Task: estimate the r2SCAN result for a V_O–H complex near the interface of Al2O3 with As-terminated GaAs(001) (1.8 Å deep in a-Al2O3 from interface 1 (top As-terminated (001) surface of GaAs)) (remark: one site in one model; not checked against measurements).
Answer: binding energy of H referenced to interstitial H (4.4 Å into the amorphous Al2O3), Fermi energy at the VBM of GaAs, positive = bound 0.42 eV, hydrogen binding energy relative to the interstitial 4.4 Å inside amorphous Al2O3, with the Fermi level at the middle of the GaAs band gap (positive if bound) 0.24 eV and H binding energy, EF at the bottom of the GaAs conduction band, reference interstitial H 4.4 Å into amorphous Al2O3, positive when bound 0.24 eV